{"formula": "W", "sg": "Pm-3n", "case": "A15 structure, in tension along [110], other stresses relaxed", "xc": "r²SCAN", "remark": "past the first instability in r2SCAN", "minimum W–W distance at maximum stress among atoms that are neighbors in the unstrained crystal [angstrom]": 2.45, "maximum W-W distance at maximum stress among pairs that are neighbors at zero strain [angstrom]": 3.29}